Calculated properties

When Pb2CdS2Se in I4/mmm is calculated with SCAN (remark: doubtful: it includes the strain energy of another functional's geometry), the heat of formation is -0.58 eV/atom. We ran PBEsol on Ag2AlGaS4 in I-4 and found that its heat of formation is -0.64 eV/atom. We ran HSE06+D3(BJ) on WV2S5Te in Cm and found that its heat of formation is -0.93 eV/atom. When HfRuIrTl in F-43m is calculated with HSE06 (remark: doubtful: it includes the strain energy of another functional's geometry), the heat of formation is -0.52 eV/atom.